Computed values

## ordered Zn<sub>2</sub>Ga<sub>0.5</sub>Al<sub>0.5</sub>AsSe<sub>2</sub> in Pmm2, No. 25
r2SCAN results
magnetization M: 0.0 μ_B/atom

## Mg3P2 in Ia-3
r2SCAN+rVV10 results
magnetization M: 0.0 μ_B/atom

## Ti2GeO6 in P-1
r2SCAN results
magnetization M: 0.0 μ_B/atom

## CoGe<sub>2</sub>Ho in Cmcm, No. 63
r2SCAN results
remark: 4f moments left out
magnetization M: 0.0 μ_B/atom

## LiN<sub>3</sub>Th<sub>2</sub> in Immm, No. 71
r2SCAN results
magnetization M: 0.0 μ_B/atom

## BaTa2O6 in Fm-3m
r2SCAN results
magnetization M: 0.0 μ_B/atom

## As<sub>4</sub>Ge<sub>2</sub>Sn in I-4, No. 82
r2SCAN+rVV10 results
magnetization M: 0.0 μ_B/atom

## GePd<sub>2</sub>Pt in Pnma, No. 62
r2SCAN results
magnetization M: 0.0 μ_B/atom

## Cu<sub>11</sub>GdO<sub>16</sub>P<sub>4</sub> in Pm, No. 6
r2SCAN results
remark: the magnetic order is undecided
magnetization M: 0.3 μ_B/atom

## calcium perrhenate in P-3m1, No. 164
r2SCAN results
magnetization M: 0.0 μ_B/atom

## I<sub>2</sub>Pr<sub>2</sub>Ru in P-3m1, No. 164
r2SCAN+rVV10 results
remark: 4f moments left out
magnetization M: 0.0 μ_B/atom

## Al<sub>12</sub>Ga<sub>6</sub>Ti<sub>6</sub>VZn<sub>3</sub> in R-3, No. 148
r2SCAN results
remark: the magnetic order is undecided
magnetization M: 0.1 μ_B/atom

## AsCuO<sub>4</sub>Tl<sub>2</sub> in P2<sub>1</sub>, No. 4
r2SCAN results
magnetization M: 0.0 μ_B/atom

## CuAlTeS in Pmc21
r2SCAN results
magnetization M: 0.0 μ_B/atom

## Br<sub>13</sub>Cs<sub>12</sub> in C2/m, No. 12
r2SCAN+rVV10 results
magnetization M: 0.0 μ_B/atom

## LaO<sub>7</sub>Sr<sub>2</sub>V<sub>2</sub> in C2/m, No. 12
r2SCAN results
magnetization M: 0.0 μ_B/atom

## AsMo<sub>3</sub>ReTe<sub>7</sub> in Pm, No. 6
r2SCANh results
magnetization M: 0.0 μ_B/atom

## Ni2RhGe3 in Cmmm
r2SCAN results
magnetization M: 0.0 μ_B/atom

## CoMnO2 in I-42d
r2SCAN+U results
magnetization M: 0.5 μ_B/atom

## Al<sub>17</sub>Co<sub>21</sub>PdTe<sub>2</sub> in I4mm, No. 107
r2SCAN results
remark: the magnetic order is undecided
magnetization M: 0.2 μ_B/atom

## N<sub>2</sub>NiW in P6<sub>3</sub>/mmc, No. 194
r2SCAN results
magnetization M: 0.0 μ_B/atom

## AsS<sub>2</sub>Sc<sub>2</sub>Sr in P-3m1, No. 164
r2SCAN results
magnetization M: 0.0 μ_B/atom

## Ni4Ga3Ge4 in R3m
LDA results
magnetization M: 0.0 μ_B/atom

## AsTa<sub>2</sub>W<sub>2</sub> in Imm2, No. 44
r2SCAN results
magnetization M: 0.0 μ_B/atom